With r2SCAN+rVV10//rev-vdW-DF2, we obtain for the reaction MoCp(NO)* → Mo(NO)* + (Cp)* on Mo(321) (remark: the same calculation in rev-vdW-DF2 missed its lab check; DFT didn't follow the whole path) a reaction barrier measured from the adsorbed reactant of 0.90 eV.

With r2SCAN+rVV10//rev-vdW-DF2, we obtain for CH3O* → CH3* + O* on Al/Ir-terminated IrAl(110) (remark: the same calculation in rev-vdW-DF2 missed its lab check) a reaction barrier measured from the adsorbed reactant of 1.65 eV.